Simulation summary

* In$_4$Ga$_4$As$_4$Bi$_3$Sb in R3m: HSEsol (remark: doubtful: it includes the strain energy of another functional's geometry) energy of mixing from InGaAsBi and InGaAsSb in the R3m structure 2.401 meV/atom